DFT results

[r²SCAN] amorphous InGaZnO4 of low density (5.24 g/cm³), In atom (bonded to 5 O; 3.13 Å from the defect) at an O vacancy holding one H (charge +1; as H on metal; the missing O was bonded to 2 In and 1 Ga; nearest metals In at 2.0 Å, Ga at 2.0 Å, In at 2.1 Å, Ga at 3.0 Å and In at 3.5 Å) (remark: such values missed their lab check, which had only other elements; a learned potential made the glass): quadrupole coupling C_Q of ¹¹⁵In = -391 MHz, field-gradient asymmetry η = 0.25
[HSE06 on r²SCAN geometries] amorphous In-Ga-Zn oxide (In:Ga:Zn = 10:1:1), In atom (bonded to 7 O; to 6 O without the defect; 3.90 Å from the defect) at an O vacancy holding one H (charge -1; as H on metal; the missing O was bonded to 3 In; nearest metals In at 2.1 Å, In at 2.2 Å, In at 2.4 Å, Ga at 2.9 Å and In at 3.5 Å) (remark: such values missed their lab check, which had only other elements; a learned potential made the glass; it may ionize in a larger cell; metals trap two of the electrons, and in HSE06 such forms are almost never as stable as charge +1; includes a lasting rearrangement of the glass): quadrupole coupling C_Q of ¹¹⁵In = 141 MHz
[LAK on r²SCAN geometries] a-In–Ga–Zn–O with cation ratio In:Ga:Zn = 2:1:1, In atom (bonded to 5 O at 2.07 to 2.16 Å), defect-free, quenched sample 6 (remark: such values missed their lab check, which had only other elements; a learned potential made the glass): quadrupole coupling C_Q of ¹¹⁵In = 195 MHz
[r²SCAN] a-In–Ga–Zn–O with cation ratio In:Ga:Zn = 3:1:2, In atom (bonded to 6 O at 2.07 to 2.49 Å), defect-free, quenched sample 3 (remark: such values missed their lab check, which had only other elements; a learned potential made the glass): quadrupole coupling C_Q of ¹¹⁵In = 282 MHz, field-gradient asymmetry η = 0.30
[LAK on r²SCAN geometries] a-In–Ga–Zn–O with cation ratio In:Ga:Zn = 3:2:1, In atom (bonded to 5 O; 3.89 Å from the defect) at an O vacancy holding one H (charge -1; as H on metal; the missing O was bonded to 2 In and 2 Ga; nearest metals Ga at 2.0 Å, In at 2.1 Å, In at 2.2 Å, Ga at 2.2 Å and In at 3.5 Å) (remark: such values missed their lab check, which had only other elements; a learned potential made the glass; metals trap two of the electrons, and in HSE06 such forms are almost never as stable as charge +1): quadrupole coupling C_Q of ¹¹⁵In = 288 MHz
[r²SCAN] amorphous In-Ga-Zn oxide (In:Ga:Zn = 4:1:1), In atom (bonded to 5 O; 3.87 Å from the defect) at interstitial H (charge -1; as H on metal; nearest metals Zn at 1.6 Å, In at 1.8 Å, In at 3.0 Å, Ga at 3.2 Å and In at 3.2 Å) (remark: such values missed their lab check, which had only other elements; a learned potential made the glass; usually not the lowest form at this charge): quadrupole coupling C_Q of ¹¹⁵In = -208 MHz, field-gradient asymmetry η = 0.74
[LAK on r²SCAN geometries] a-In–Ga–Zn–O with cation ratio In:Ga:Zn = 2:2:1, In atom (bonded to 5 O at 2.04 to 2.42 Å), defect-free, quenched sample 5 (remark: such values missed their lab check, which had only other elements; a learned potential made the glass): quadrupole coupling C_Q of ¹¹⁵In = -338 MHz
[HSE06 on r²SCAN geometries] amorphous In-Ga-Zn oxide (In:Ga:Zn = 5:1:6), In atom (bonded to 6 O; 2.66 Å from the defect) at interstitial H (charge +1; as a hydroxyl; nearest metals Zn at 2.2 Å, Zn at 2.5 Å, In at 2.6 Å, In at 2.7 Å and Ga at 2.9 Å) (remark: such values missed their lab check, which had only other elements; a learned potential made the glass): quadrupole coupling C_Q of ¹¹⁵In = 154 MHz